DFT results

Within LAK on r²SCAN geometries, 90° Shockley partials in As1 In1 (space group #216) (Burgers vector 1/6⟨112⟩, line along ⟨110⟩, glide plane (111), core structure: glide set, with the single-period reconstruction, dipole array with cores 21 Å apart) (remark: the same calculation in r2SCAN missed its lab check; a filled level lies in the conduction band, which a lone core would probably empty) is found to have a core energy above that of the lowest structure in r2SCAN (mean of the As and In cores) of 0.024 eV/Å.
OH on α-cristobalite SiO2 (101) with 4.9 CH3 groups bonded to Si per square nanometre (adsorbed without dissociation, 0.61/nm²) was studied in RPBE-D3//r²SCAN+rVV10 (remark: not checked against measurements; at best metastable, as a reacted form is lower in r2SCAN+rVV10), where its adsorption energy (negative if bound) equals -0.32 eV.
Within RPBE//rev-vdW-DF2, HCHO* -> CH2* + O* on PtSi(011) with Si termination, in the b < a < c setting (remark: not checked against measurements; the surface itself rearranges) is found to have a reaction energy (each species adsorbed separately) of 0.31 eV.
Within harmonic transition-state theory on optB88-vdW//rev-vdW-DF2, the reaction HCOOH* + F* → HCOO* + HF* on Ir(111) (remark: the same calculation in rev-vdW-DF2 missed its lab check on barriers; a lower minimum lies just before the saddle) is found to have a log10 of the forward rate constant in s⁻¹ (200 °C, per site at unit coverages) of 13.0, a log10 of the forward rate constant in s⁻¹ (300 °C, per site at unit coverages) of 13.1 and a log10 of the forward rate constant in s⁻¹ (400 °C, per site at unit coverages) of 13.1.